Calculations on GeSi3 [#156] (ε_biax = -1.2% in the (0001) plane) with HSE06 yield a computed band gap of 0.97 eV.
With r2SCAN, we obtain for BaRhAl6 [P4/mmm] a volume of 20.5 Å³/atom.
With r2SCAN-L, we obtain for Ru5Ni [P-6m2] (at 20 GPa) a computed band gap of 0.00 eV.
Calculations on InGa4AlSb6 [#156] with HISS+SOC yield a computed band gap of 0.55 eV.
With MACE-MPA-0 (machine-learned potential), we obtain for Ni3In [Pm-3m] (+1% uniaxial strain along [110]) (remark: without LO-TO splitting) a highest zone-center phonon frequency of 230 cm-1.
Calculations on MnNi2Ga [Fm-3m] with N12 (remark: without LO-TO splitting) yield a highest zone-center phonon frequency of 244 cm-1.
Calculations on Mg4IrPdGe2 [#187] with PBEsol yield a bulk modulus of 97 GPa.
With PBEsol, we obtain for Be2Zn2TeSe3 [#6] (ε_biax = +1% in the (100) plane) a static dielectric constant of 9.5.